Calculated properties

| Compound | Space group | Theory | Remark | Result | measured |
|---|---|---|---|---|---|
| Sr2RuO5 | No. 129 | r2SCAN | - | largest atomic magnetic moment 0.89 μB; magnetization 0.00 T; unsigned degree of spin polarisation at EF 0.00 %; FM stabilisation energy against the most favourable competing order -6 meV per magnetic atom | - |
| CuMoF5 | No. 2 | r2SCAN+U | - | largest atomic magnetic moment 1.71 μB; magnetization 0.25 T | - |
| CoScVS4 | No. 8 | r2SCAN+rVV10 | - | largest atomic magnetic moment 2.17 μB; magnetization 0.00 T; FM stabilisation energy against the most favourable competing order -43 meV per magnetic atom | - |
| TiTa5Mn6C2 | No. 109 | r2SCAN | - | largest atomic magnetic moment 3.12 μB; magnetization 0.32 T; unsigned degree of spin polarisation at EF 14 %; FM stabilisation energy against the most favourable competing order -75 meV per magnetic atom | - |
| SrNi4Si | No. 62 | r2SCAN | the magnetic order is undecided | largest atomic magnetic moment 0.40 μB; magnetization 0.12 T; unsigned degree of spin polarisation at EF 22 %; FM stabilisation energy against the most favourable competing order 1 meV per magnetic atom | - |
| IrMoO5 | No. 2 | r2SCAN+rVV10 | the magnetic order is undecided | largest atomic magnetic moment 0.16 μB; magnetization 0.01 T; unsigned degree of spin polarisation at EF 22 %; FM stabilisation energy against the most favourable competing order 3 meV per magnetic atom | - |
| CoNi2Ge2 | No. 11 | r2SCAN | - | largest atomic magnetic moment 1.38 μB; magnetization 0.00 T; unsigned degree of spin polarisation at EF 0.00 %; FM stabilisation energy against the most favourable competing order -22 meV per magnetic atom | - |
| MoMn5C2 | Cmmm | r2SCAN | - | largest atomic magnetic moment 2.93 μB; magnetization 1.12 T; unsigned degree of spin polarisation at EF 21 % | - |
| FeS | P2/c | r2SCAN | - | largest atomic magnetic moment 3.15 μB; magnetization 0.00 T; unsigned degree of spin polarisation at EF 0.00 %; FM stabilisation energy against the most favourable competing order -152.5 meV per magnetic atom | FeS (hexagonal): ordered moment 4 μB (for Fe, neutron diffraction) |
| Co5Pd3 | No. 65 | r2SCAN | - | largest atomic magnetic moment 2.15 μB; magnetization 1.23 T; unsigned degree of spin polarisation at EF 71 %; FM stabilisation energy against the most favourable competing order 54 meV per magnetic atom | - |
| LaCu2InO5 | No. 2 | r2SCAN | - | largest atomic magnetic moment 0.61 μB; magnetization 0.03 T; FM stabilisation energy against the most favourable competing order -45 meV per magnetic atom | - |
| VSn2 | Fddd | r2SCAN | - | largest atomic magnetic moment 1.93 μB; magnetization 0.00 T; unsigned degree of spin polarisation at EF 0.00 %; FM stabilisation energy against the most favourable competing order -74.3 meV per magnetic atom | - |
| TiMnSb | P4/nmm | r2SCAN | - | largest atomic magnetic moment 3.53 μB; magnetization 0.00 T; unsigned degree of spin polarisation at EF 0.00 %; FM stabilisation energy against the most favourable competing order -22 meV per magnetic atom | - |
| CaFeVO4 | No. 14 | r2SCAN+U | - | largest atomic magnetic moment 3.97 μB; magnetization 0.00 T; FM stabilisation energy against the most favourable competing order -59.8 meV per magnetic atom | - |
| Sr8Ti5Tc3O24 | No. 47 | r2SCAN+U | - | largest atomic magnetic moment 1.54 μB; magnetization 0.00 T; FM stabilisation energy against the most favourable competing order -97 meV per magnetic atom | - |
| SrMnWO6 | No. 14 | r2SCAN+U | - | largest atomic magnetic moment 2.53 μB; magnetization 0.00 T; FM stabilisation energy against the most favourable competing order -9 meV per magnetic atom | - |